First-principles data

When Ir_{Ti} in rutile TiO2 (P42/mnm, tetragonal) (net spin moment: 2 μB for charge +3, 3 μB for charge +2) is calculated with hybrid DFT (HSE06) (remark: the spin is unsure; depends on the cell's size; the host also self-traps holes; such energies were too low in their lab check), the E_opt (vertical), hole photoionization to the valence band from charge +3 is 1.04 eV.